When GeSSc in P4/nmm, no. 129 (on the lattice of YGeS) is calculated with rev-vdW-DF2, the mean density of states in a window of roughly ±0.2 eV centred on EF is 0.398 states/eV per atom.

When LaMg6Sc in P4/mmm, no. 123 is calculated with TPSS, the mean density of states in a window of roughly ±0.2 eV centred on EF is 0.572 states/eV per atom.

When BaNaO6Ti2 in P4/mmm, no. 123 is calculated with r2SCAN+SOC, the mean density of states in a window of roughly ±0.2 eV centred on EF is 0.498 states/eV per atom.

When L21 InPd2Zr is calculated with GGA-PBEsol, the mean density of states in a window of roughly ±0.2 eV centred on EF is 0.662 states/eV per atom and the average band velocity magnitude at EF is 4.133 10⁵ m/s.